Calculated properties

compound  symmetry  case  method  remark  result
Mg2Si  Fm-3m  +3% biaxial strain in the (110) plane  rSCAN  -  elastic strain energy 15.60 meV atom⁻¹; average in-plane stress (tensile positive) 3.744 GPa
K4H2ClBr  P2/m, no. 10  under biaxial strain of +3% in the (001) plane, other dimensions fixed  r2SCAN meta-GGA  -  elastic strain energy 5.113 meV atom⁻¹; average in-plane stress (tensile positive) 0.902 GPa
Cd2MgHg2ZnS6  Cm  -1% biaxial strain in the (001) plane  r2SCAN meta-GGA  -  elastic strain energy 1.149 meV atom⁻¹; average in-plane stress (tensile positive) -0.772 GPa
ordered In0.5Ga0.5N  R3m, no. 160  (0001) in-plane biaxial strain of +2%  DFT (PBEsol)  -  elastic strain energy 9.359 meV atom⁻¹; average in-plane stress (tensile positive) 5.883 GPa
SiGe9  I-4m2  -1.6% uniaxial strain along [110]  DFT (PBEsol)  -  elastic strain energy 1.718 meV atom⁻¹; longitudinal stress in uniaxial tension (+) or compression (−) -1.510 GPa
MgZn4S3Te2  Imm2  +2% uniaxial strain along [100], other dimensions held  DFT (PBEsol)  -  elastic strain energy 2.891 meV atom⁻¹; longitudinal stress in uniaxial tension (+) or compression (−) 1.961 GPa
PbO2  C2/m, no. 12  +3% uniaxial deformation along [010], cell otherwise fixed  PET-OMat-S (machine-learned potential)  -  elastic strain energy 8.200 meV atom⁻¹; longitudinal stress in uniaxial tension (+) or compression (−) 5.374 GPa
beta-AuSe  C2/m, no. 12  uniaxially strained by +1% along [001]  HSE06+D3(BJ)  -  elastic strain energy 0.212 meV atom⁻¹; longitudinal stress in uniaxial tension (+) or compression (−) 0.288 GPa
Al3PAs2  P3m1  +2.4% biaxial strain in the (0001) plane, other dimensions held  DFT (PBEsol)  -  elastic strain energy 14.14 meV atom⁻¹; average in-plane stress (tensile positive) 4.099 GPa
ordered Mg0.5Zn0.5Se  P-4m2, no. 115  under biaxial strain of +2.25% in the (001) plane, other dimensions fixed  DFT-LDA  -  elastic strain energy 8.742 meV atom⁻¹; average in-plane stress (tensile positive) 2.631 GPa
pyrite-type SnO2  Pa-3  +0.5% uniaxial strain along [111]  DFT (PBEsol)  -  elastic strain energy 0.244 meV atom⁻¹; longitudinal stress in uniaxial tension (+) or compression (−) 1.404 GPa
rock-salt TiN  Fm-3m  +2.4% biaxial strain in the (111) plane  MEAM (force field)  -  elastic strain energy 15.78 meV atom⁻¹; average in-plane stress (tensile positive) 10.24 GPa
ordered In0.6Al0.4P0.2Sb0.8  R3m, no. 160  (0001) in-plane biaxial strain of +2%  GAM  -  elastic strain energy 6.620 meV atom⁻¹; average in-plane stress (tensile positive) 1.618 GPa
BeCdGeS3O  P1  +2% biaxial strain in the (010) plane, other dimensions held  MACE-MPA-0 (machine-learned potential)  -  elastic strain energy 6.303 meV atom⁻¹; average in-plane stress (tensile positive) 2.502 GPa
Ga4In2AuAgLa2  C2, no. 5  (001) in-plane biaxial strain of +1.6%  HSE06 hybrid DFT  doubtful  elastic strain energy 5.271 meV atom⁻¹
ordered Mg0.25Cd0.25Zn0.5Se0.5S0.5  C2, no. 5  (001) in-plane biaxial strain of -2.25%  DFT-LDA  -  elastic strain energy 6.094 meV atom⁻¹; average in-plane stress (tensile positive) -1.909 GPa
wurtzite BeTe  -  (11-20) in-plane biaxial strain of -0.75%  PET-OMat-S (machine-learned potential)  -  elastic strain energy 1.077 meV atom⁻¹; average in-plane stress (tensile positive) -0.997 GPa
AlScBi2O6  R3, no. 146  (0001) in-plane biaxial strain of +0.75%  r2SCAN meta-GGA  -  elastic strain energy 1.405 meV atom⁻¹; average in-plane stress (tensile positive) 2.395 GPa
ordered Mg0.5Zn0.5O  P-3m1, no. 164  +1% uniaxial deformation along [0001], cell otherwise fixed  PET-OMat-S (machine-learned potential)  -  elastic strain energy 0.916 meV atom⁻¹; longitudinal stress in uniaxial tension (+) or compression (−) 2.948 GPa
4H-SiC  -  (10-10) in-plane biaxial strain of +3%  r2SCAN meta-GGA  -  elastic strain energy 31.51 meV atom⁻¹; average in-plane stress (tensile positive) 15.56 GPa
CdTlFBr2  P2_1/m, no. 11  under biaxial strain of +1% in the (001) plane, other dimensions fixed  rVV10  -  elastic strain energy 0.927 meV atom⁻¹; average in-plane stress (tensile positive) 0.532 GPa
Sb2Se2Te  R3m, no. 160  uniaxially strained by -3% along [0001]  optB86b-vdW  -  elastic strain energy 2.950 meV atom⁻¹; longitudinal stress in uniaxial tension (+) or compression (−) -1.094 GPa
B2NP  P-4m2  -1% biaxial strain in the (001) plane  WC  -  elastic strain energy 2.749 meV atom⁻¹; average in-plane stress (tensile positive) -5.178 GPa
AlYF6  Fm-3m, no. 225  (001) in-plane biaxial strain of -1.5%  revTPSS  -  elastic strain energy 7.413 meV atom⁻¹; average in-plane stress (tensile positive) -4.250 GPa